HSE06 at r2SCAN's lattice gives the O-B pair (Oᵢ–B(Ge)) in zinc blende Si₀.₅Ge₀.₅ (ordered alloy host, Cs-symmetric defect with charge -1) a B–O bond length at the defect (64-site supercell, single k-point) of 1.400 angstrom. HSE06 at r2SCAN's lattice gives a B dopant on a Si site in sinoite (Si₂N₂O) (charge state +1, C1 symmetry) a B-O bond distance at the defect site of 1.426 angstrom.